DFT results

At the LAK with a full core hole on r2SCAN geometries level, an O atom (neighbours Ga at 1.81 Å (which has 4 O), In at 2.12 Å (6 O), In at 2.32 Å (6 O)) in amorphous InGaZnO4 (defect-free, quenched sample 5, 1 eV broadening, energy scale calibrated to ZnO's measured peak) (remark: not checked against measurements; a learned potential made the glass) shows a maximum cross-section σ_max of the 1st of 4 O K-edge absorption peaks of 0.90 Mb, a maximum cross-section σ_max of O K-edge absorption peak 2 of 4 of 0.84 Mb, an O K-edge XANES peak cross-section (peak 3 of 4) of 0.43 Mb and an O K-edge absorption cross section at the 4th of 4 peaks of 0.44 Mb.
At the LAK with a full core hole on r2SCAN geometries level, an O atom (neighbours Ga at 1.86 Å (which has 4 O), Zn at 1.96 Å (4 O), In at 2.22 Å (6 O), In at 2.41 Å (6 O)) in amorphous In-Ga-Zn oxide (In:Ga:Zn = 5:1:3) (defect-free, quenched sample 4, 1 eV broadening, energy scale calibrated to ZnO's measured peak) (remark: not checked against measurements; a learned potential made the glass) shows a maximum cross-section σ_max of the 1st of 2 O K-edge absorption peaks of 1.05 Mb and a maximum cross-section σ_max of O K-edge absorption peak 2 of 2 of 1.03 Mb.
At the r2SCAN with a full core hole level, an O atom (neighbours In at 2.05 Å (which has 6 O), In at 2.07 Å (5 O), In at 2.09 Å (6 O)) in amorphous 3:1:1 indium-gallium-zinc oxide (no defects, quench #2, broadening = 1 eV, energy calibrated to expt. ZnO peak) (remark: not checked against measurements; a learned potential made the glass) shows a maximum cross-section σ_max of the 1st of 3 O K-edge absorption peaks of 0.99 Mb, a maximum cross-section σ_max of O K-edge absorption peak 2 of 3 of 0.66 Mb and an O K-edge XANES peak cross-section (peak 3 of 3) of 0.88 Mb.
At the LAK with a full core hole on r2SCAN geometries level, an O atom (neighbours In at 2.08 Å (which has 6 O), In at 2.14 Å (5 O), In at 2.15 Å (5 O), In at 2.63 Å (5 O); 2.65 Å from the defect) at an O vacancy (charge 0; the missing O was bonded to 3 In; nearest metals In at 1.8 Å, In at 1.8 Å, In at 2.1 Å, Ga at 3.6 Å and Zn at 3.7 Å) in amorphous 3:1:2 indium-gallium-zinc oxide (1 eV line broadening, absolute energy scale set by the measured peak of ZnO) (remark: not checked against measurements; a learned potential made the glass) shows a maximum cross-section σ_max of the 1st of 2 O K-edge absorption peaks of 1.07 Mb and a maximum cross-section σ_max of O K-edge absorption peak 2 of 2 of 0.63 Mb.